When Ag4Cu (No. 12) is calculated with r²SCAN, the density of states within about 0.4 eV of the Fermi energy is 0.266 states/eV per atom. When TiTaNi2Al2Si2 (No. 25) is calculated with SCAN+rVV10, the density of states within about 0.4 eV of the Fermi energy is 0.640 states/eV per atom.